Computed values

compound & symmetry & method & incompressibility [GPa] & observed \\
\hline
Sm$_3$Co$_6$Sn$_5$ & Immm & DFT-r2SCAN & 92 & - \\
La$_4$Mg$_3$In & R-3m & DFT-r2SCAN & 37 & - \\
Ga$_3$AsTe$_3$ & Cm & r²SCAN+rVV10 & 43 & - \\
CaIrGeSi$_2$ & I4mm & DFT-r2SCAN & 112 & - \\
Ru$_3$Rh & P-6m2 & DFT-r2SCAN & 323 & - \\
Fe$_3$Pt$_4$Cu & P4/mmm & DFT-r2SCAN & 216 & - \\
MgInGaO$_4$ & R3m & DFT-r2SCAN & 169 & - \\
SrRuRhB$_2$ & I-4m2 & DFT-r2SCAN & 97 & - \\
SrMg2In6 & Immm & DFT-r2SCAN & 41 & - \\
BaB2C2 & P4/mbm & DFT-r2SCAN & 127 & - \\
FeNiRhPd & Pmmm & DFT-r2SCAN & 205 & - \\
germanium oxide & Ama2 & DFT-r2SCAN & 31 & GeO2 (rutile, P42/mnm): bulk modulus 265 GPa (single crystal, isothermal, K' assumed 4, diamond anvil cell XRD) \\
YReB$_4$ & Pbam & DFT-r2SCAN & 238 & - \\
InAlO$_3$ & R-3 & DFT-r2SCAN & 210 & - \\
Ca$_2$ZnAl$_7$ & P-4m2 & DFT-r2SCAN & 62 & - \\
CrFeP & Pnma & DFT-r2SCAN & 183 & - \\